First-principles data

At the spline MEAM (force field) level, α-Ti (-1.2% biaxial strain in the (0001) plane) shows a softest optical mode frequency at q = 0 (negative if unstable) of 132.8 cm⁻¹. At the GGA-PBEsol level, C15 ZrW<sub>2</sub> shows an electron-phonon resistivity at 300 K of 12 μΩ-cm. According to SevenNet-0 (machine-learned potential), Ti<sub>2</sub>AlC MAX phase (P6<sub>3</sub>/mmc, no. 194) has a volume of 14 Å³/atom. According to GGA-PBEsol, Mo<sub>2</sub>CAl (P-6m2, no. 187) has a volumetric mass density of 7.444 g/cc, a mean nearest-neighbour (NN) spacing of 2.307 Å, a lattice parameter a of 2.890 Å, a c of 7.121 Å and an average nearest-neighbor distance at the 6-coordinate Al site of 2.756 Å.